KIn4 (I4/mmm, #139), relaxed using the r2SCAN functional
functional: r²SCAN with spin–orbit coupling + Boltzmann transport with a constant mean free path
remark: the same calculation in r2SCAN missed its lab check; the mean Hall coefficient's sign depends on the scattering that is assumed; so anisotropic that a polycrystal's value can lie far from the mean
ordinary Hall coefficient for B ∥ a and ωcτ ≪ 1 at 295 K (RH < 0 for electrons): 2.07 ×10⁻¹⁰ m³/C
low-field ordinary Hall coeff. (295 K, B ∥ c, n-type negative): 3.29 ×10⁻¹⁰ m³/C
ordinary ⟨RH⟩ (295 K, B → 0, orientation average): 2.48 ×10⁻¹⁰ m³/C

hydroxylated α-cristobalite SiO2(101) surface with a single-silanol density of 4.9 OH/nm², etch step (*O)SiF3 + H2O(g) → *OH + SiF3(OH)(g) (H2O breaking the last Si-O back bond; once the site has reacted with 2 HF), 1.63 nm² surface cell
functional: rev-vdW-DF2//r²SCAN+rVV10
remark: r2SCAN+rVV10 missed its lab check on barriers
activation energy from the adsorbed state: 1.32 eV
energy of the transition state relative to the isolated reactants: 0.68 eV
reverse activation barrier relative to the adsorbed products: 0.99 eV